First-principles data

crystal  symmetry  case  method  remark  surface energy σ [J m⁻²]
PtB  I4/mmm  (100) surface, 5.7 Å film  r2SCAN+D3(BJ)-ATM+SOC  -  2.30
DyAu2In  Fm-3m  (110) surface, 4.9 Å film  r2SCAN  doubtful: it includes the strain energy of another functional's geometry  0.66
Gd2CoAl4Ge2  I4/mmm  (100) surface, 6.2 Å film  PET-OMat-S (machine-learned potential)  -  1.39
AlB3As4  R3m  (11-20)-oriented surface, thickness t = 5.2 Å  SG4  doubtful: it includes the strain energy of another functional's geometry  1.10
UVC2  Pnma  (1 0 0)-oriented surface, thickness t = 5.5 Å  CHGNet 0.3.0 (machine-learned potential)  -  2.43
VAgAl2  P4/mmm  (1 1 0)-oriented surface, thickness t = 9.7 Å  HSE06  doubtful: it includes the strain energy of another functional's geometry  1.56
Ti3Mo2Al  P4/mmm  (1 1 0)-oriented surface, thickness t = 9.1 Å  LDA  doubtful: it includes the strain energy of another functional's geometry  2.37
TiNb2Ge6  C222  (0 0 1)-oriented surface, thickness t = 20.3 Å  MACE-MPA-0 (machine-learned potential)  -  1.57
MgCd4Se5  I-4  (1 0 0)-oriented surface, thickness t = 14.4 Å  LDA  doubtful: it includes the strain energy of another functional's geometry  0.81
Ag4Zn5Al  P4/mmm  (1 1 0)-oriented surface, thickness t = 5.9 Å  r2SCAN  -  1.05
SnTiO3  P2_1/m  (0 1 0)-oriented surface, thickness t = 5.6 Å  PBEsol  -  0.65
Be2SeTe  I-42d  (1 1 0)-oriented surface, thickness t = 7.6 Å  HSE03  doubtful: it includes the strain energy of another functional's geometry  0.46
NiV2O6  C2/c  (0 0 1)-oriented surface, thickness t = 5.3 Å  PET-OMat-S (machine-learned potential)  -  0.57
RbK5As2  P3m1  (11-20)-oriented surface, thickness t = 5.8 Å  PET-OMAD-S (machine-learned potential)  -  0.16
TiVZn4  P4/mmm  (1 0 1)-oriented surface, thickness t = 10.6 Å  LDA  doubtful: it includes the strain energy of another functional's geometry  2.06
TaCo4Ga3  I4/mmm  (1 0 0)-oriented surface, thickness t = 4.1 Å  HISS  doubtful: it includes the strain energy of another functional's geometry  1.52